Computed values

tantalum niobium oxide TaNbO$_5$ (Pm, No. 6), +2% uniaxial strain along [001] by PBE → computed energy gap 1.75 eV
tantalum ruthenium nitride TaRuN$_2$ (P$\bar{6}$, No. 174) by MACE-MPA-0 (machine-learned potential) → enthalpy of formation -0.42 eV/atom